Computed values

diamond-cubic Ge in Fd-3m, vacancy of Ge next to a vacancy of Ge, at the measured lattice, charge -3, spin 1/2, about C1 symmetry, nucleus: Ge with 3 Ge at 2.48 to 2.50 Å, 3.34 Å from the atom with the most spin by DD-PBE0 on HSE06 geometries (remark: probably depends on the cell's size; sensitive to the k-mesh) -> Voronoi spin population of the atom 0.029 electrons
single F-for-O substitution in an amorphous InGaZnO4 model obtained by cooling at 270 K ps⁻¹, at an O site originally bonded to Ga at 1.84 Å, Zn at 2.05 Å, In at 2.14 Å, Zn at 2.18 Å by HSE06 (relaxed in HSE06) (remark: a learned potential made the glass; not checked against measurements; one site in one model) -> energy of the oxygen vacancy filling reaction with half a molecule of F2 (defect charge 0 unfilled and +1 filled, Fermi level at the conduction band minimum, negative if favoured) -4.32 eV, energy of the oxygen vacancy filling reaction with half a molecule of F2 (defect charge +2 unfilled and +1 filled, Fermi level at the conduction band minimum, negative if favoured) -5.56 eV